At the HSE06 level, triclinic SrLaZnNbO<sub>6</sub> (space group #1) (remark: doubtful) shows a computed lowest direct bandgap of 5.101 eV, a directional harmonic mean hole mass ⟨1/m<sub>h</sub>*⟩⁻¹ of 0.747 m_e, a VRH shear modulus G of 61.87 GPa, a Hill-averaged Young's modulus of 163.3 GPa, a ν<sub>VRH</sub> of 0.320 and a polycrystalline longitudinal sound velocity of 6.113 km/s.